First-principles data

With DFT-r2SCAN, we obtain for Zn6LaSc [P4/mmm] a D_calc of 6.656 g/cm^3, an average nearest-neighbor distance ⟨d_NN⟩ of 2.808 angstrom, a unit cell dimension a of 4.651 angstrom, a unit-cell parameter c of 6.645 angstrom and a mean distance between the Zn site and its first-shell neighbors of 3.030 angstrom.

With DFT-r2SCAN, we obtain for SrScAlSe4 [P4/nbm] a theoretical E_gap of 2.86 eV.

Calculations on Rb2K2ZnBi2 [R-3m] with PET-OMat-S (machine-learned potential) yield a bulk elastic modulus of 10 GPa.

Calculations on Sc2CdSiO6 [No. 146] (lattice fixed to that of CdIn2SiO6) with DFT-HSE06 yield a theoretical E_gap of 5.00 eV.

With DFT-r2SCAN, we obtain for C6H12Te2 [No. 2] (lattice fixed to that of C6H12Se2) a theoretical minimum vertical band gap of 1.349 eV.

With EAM (force field), we obtain for CoCu3Al3 [R3m] (remark: doubtful: it relaxed to a cell whose proportions differ from the given one's by over 8%) a volume per atom of 13.9 A^3/atom.

Calculations on Be2ZnHg5S8 [C2] with DFT-PBEsol yield a volume per atom of 21.2 A^3/atom.

Calculations on MoBr4 [C2/m] (-0.8% uniaxial strain along [001]) with HISS yield a maximum spin magnetic moment on a single atom of 0.939 μ_B.